- interstitial O atom in the vicinity of the a-HfO₂/a-In₃GaZn₂O₈ interface, 1.0 Å deep in amorphous HfO₂ measured from interface 1, +2 state with 2 Hf, 1 O and 1 Zn neighbours, -2 state with 1 Hf, 1 In and 1 Zn neighbours: TASK (remark: one site in one model; a metastable level in HSE06; the glass itself may hold the carrier; the same calculation in HSE06 missed its lab check) defect level (-1/-2) above EV of a-In₃GaZn₂O₈ 0.33 eV